DFT results

| compound | space group | method | remark | energy relative to the P63/m phase [meV per atom] |
|---|---|---|---|---|
| γ-Ge3N4 | Fd-3m | AM05 | doubtful: it includes the strain energy of another functional's geometry | 20.37 |